Computed values

r2SCAN+SOC gives orthorhombic BaYCuSe₃ in Cmcm (remark: The undoped crystal's own electrons and holes change the coefficient by 10 μV/K or more up to 10¹⁸ per cm³ at 900 K, and the second set's often at heavier doping and lower temperature too. Those values hang on the gap, and on giving electrons and holes the same relaxation time. r2SCAN usually makes a gap too narrow. HSE06 gives these bands a gap of 1.68 eV) an undoped thermopower at 600 K with ∇T along c of -9 uV/K.

r2SCAN+rVV10 with HSE06 band edges predicts that a nitrogen vacancy in hexagonal ordered Ba₁.₅Sr₁.₅SbN in P6₃/mmc (growth conditions giving the lowest defect formation energy) (remark: further charges may be stable) has a formation energy in the +3 charge state with the Fermi level at the valence band maximum of -1.84 eV, a formation energy in the +2 charge state with the Fermi level at the valence band maximum of -1.73 eV and a formation energy in the +1 charge state with the Fermi level at the valence band maximum of -0.57 eV.

r²SCAN gives the 197Au Mössbauer spectrum of Ca2YAu in P4mm an Au quadrupole splitting of -0.47 mm/s, a principal component of the electric field gradient at the gold site of -4.46 ×10²¹ V/m² and an asymmetry parameter η of the Au EFG tensor of 0.00.

r2SCAN+SOC predicts that tetragonal CoPd₃Pt₄ in I4/mmm has a magneto-crystalline anisotropy energy density K_MCA of 5.08 MJ/m³, a MAE of 3.7 meV per magnetic atom, a μ₀H_K of 26 T, a magnetic hardness parameter of 5.24 and a theoretical (BH)_max of 46 kJ/m³.

r²SCAN gives monoclinic Th₃SnN₃ in C2/m a calculated band-gap energy (incl. SOC) of 0.00 eV.

r²SCAN predicts that monoclinic LaCu₂F₈ in C2 has a density of states at the Fermi energy of 0.17 per eV per atom.

r²SCAN predicts that the 193Ir Mössbauer spectrum of hexagonal Ir₂Si₃ in P6₃/mmc has an Ir quadrupole splitting of -3.74 mm/s, a principal component of the electric field gradient at the iridium site of -24.3 ×10²¹ V/m² and an asymmetry parameter η of the Ir EFG tensor of 0.00.

r2SCAN+rVV10 gives orthorhombic GeAsSe in Pnna an rms vibrational amplitude of germanium along a single axis at T = 0 K of 0.043 angstrom, an rms vibrational amplitude of arsenic along a single axis at T = 0 K of 0.044 angstrom and an rms vibrational amplitude of selenium along a single axis at T = 0 K of 0.049 angstrom.

r2SCAN+SOC gives hexagonal MnAuGa in P6̄m2 a Mn orbital moment for magnetization along the c axis of 0.013 μ_B, an Au orbital moment for magnetization along the c axis of 0.021 μ_B, a Ga orbital moment for magnetization along the c axis of -0.007 μ_B, a m_orb(Mn) for M ∥ a of -0.001 μ_B, a m_orb(Au) for M ∥ a of 0.020 μ_B and a m_orb(Ga) for M ∥ a of -0.004 μ_B.

r2SCAN+SOC gives orthorhombic FeCoGe₄ in Cmmm a magneto-crystalline anisotropy energy density K_MCA of 0.045 MJ/m³ and a MAE of 0.014 meV per magnetic atom.

r2SCAN with HSE06 band edges predicts that a nitrogen dopant on an oxygen site in monoclinic YAM (Wyckoff site 4e at 0.11, 0.74, 0.54, growth conditions giving the lowest defect formation energy) has a formation energy in the +1 charge state with the Fermi level at the valence band maximum of 0.43 eV.

r²SCAN gives Ni5IrGa6 in C2/m a principal component of the electric field gradient at the iridium site of 1.09 ×10²¹ V/m², an asymmetry parameter η of the Ir EFG tensor of 0.34, an Ir NQCC (absolute value) of 21.5 MHz and a highest-frequency Ir NQR line of 10.9 MHz.